## CsPd3Pb5 (P6/mmm)
r²SCAN results
ΔH<sub>f</sub>: -0.26 eV per atom

## K3Cu2V3F22 (P-1)
r2SCAN+U+rVV10 results
ΔH<sub>f</sub>: -2.71 eV per atom

## ScMoOs<sub>2</sub>B<sub>2</sub> (P-62m, #189)
r²SCAN results
ΔH<sub>f</sub>: -0.58 eV per atom

## LiSr<sub>2</sub>Pt (Fm-3m, #225)
PBE results
ΔH<sub>f</sub>: -0.39 eV per atom

## Na<sub>3</sub>Pt<sub>10</sub>Si<sub>5</sub> (R32, #155)
r²SCAN results
ΔH<sub>f</sub>: -0.72 eV per atom

## HfCuSn (P6<sub>3</sub>mc, #186)
r²SCAN results
ΔH<sub>f</sub>: -0.29 eV per atom

## KCu<sub>3</sub>Cd(CN)<sub>6</sub> (C2, #5)
r²SCAN results
ΔH<sub>f</sub>: 0.19 eV per atom

## Ba2BC2N2(CN) (R3m)
PBEsol results
ΔH<sub>f</sub>: -0.34 eV per atom

## Ag<sub>2</sub>InTaS<sub>4</sub> (I-42m, #121)
r2SCAN+rVV10 results
ΔH<sub>f</sub>: -0.55 eV per atom

## K2NaAg3(CN)6 (P-31m)
r²SCAN results
ΔH<sub>f</sub>: -0.04 eV per atom

## MnSnI4 (C2/m)
r2SCAN+U+rVV10 results
ΔH<sub>f</sub>: -0.67 eV per atom

## Pt<sub>3</sub>Al<sub>2</sub> (Pnma, #62)
PBE results
ΔH<sub>f</sub>: -0.92 eV per atom

## BiCuO<sub>2</sub> (P2<sub>1</sub>/m, #11)
optB86b-vdW results
ΔH<sub>f</sub>: -0.99 eV per atom

## Cs<sub>5</sub>Cd<sub>2</sub>Tl<sub>10</sub> (C2/m, #12)
PBEsol results
ΔH<sub>f</sub>: -0.14 eV per atom

## Rb2PtS2 (Immm)
r²SCAN results
ΔH<sub>f</sub>: -1.10 eV per atom

## Fe<sub>3</sub>CrO<sub>6</sub> (Cmc2<sub>1</sub>, #36)
r2SCAN+U results
ΔH<sub>f</sub>: -1.83 eV per atom